formula & symmetry & method & remark & compression modulus [GPa] & measured \\
\hline
Sn$_{2}$Pb$_{2}$P$_{2}$BrCl & P2/m & PET-OMAD-S (machine-learned potential) & - & 43 & - \\
Ga$_{3}$Al$_{3}$As$_{5}$Sb & P3m1 & GFN1-xTB (tight binding) & - & 61 & - \\
In$_{3}$GaSe$_{2}$S$_{2}$ & P3m1 & PET-OMat-S+D3(BJ) (machine-learned potential) & - & 29 & - \\
PdPtGeSi & Pmn21 & PET-OMat-S (machine-learned potential) & - & 144 & - \\
TiV$_{2}$C$_{3}$ & Immm & PET-MAD-S 1.6 (machine-learned potential) & - & 233 & - \\
In$_{2}$ScAlO$_{6}$ & R3 & MACE-MPA-0 (machine-learned potential) & - & 170 & - \\
alpha-tin & - & PET-OMAD-S (machine-learned potential) & - & 42 & bulk modulus 42.5 GPa (semiconducting form) \\
Li2PdH2 & Fmmm & DFT (PBE) & doubtful: it relaxed to a cell whose proportions differ from the given one's by over 8% & 46 & - \\
ordered Sn$_{0.25}$Ge$_{0.375}$Si$_{0.375}$ & Cm & GFN1-xTB (tight binding) & - & 71 & - \\
NaLiTaVO6 & R3 & PET-MAD-S 1.6 (machine-learned potential) & - & 121 & - \\
Sn4GeSi3 & Pmm2 & DFT (PBE) & - & 51 & - \\
InAuNiSn & P3m1 & PET-OMat-S (machine-learned potential) & - & 86 & - \\
Y$_{2}$ScAlN$_{4}$ & R3m & PET-OMAD-S (machine-learned potential) & - & 186 & - \\
ordered Cd$_{0.5}$Hg$_{0.5}$Se & P$\bar{4}$m2 & r2SCAN+D3(BJ) & - & 53 & - \\
WMo$_{2}$AlN$_{4}$ & Cm & DFT (PBE) & - & 126 & - \\
GeSb2STe3 & R3m & DFT-LDA & - & 47 & - \\